Calculated properties

[derived from the RPA on formation and cohesion (on r2SCAN's orbitals)] tetragonal Zr3Te2 (space group I4/mmm): RPA formation energy of the compound per Te atom = -2.05 eV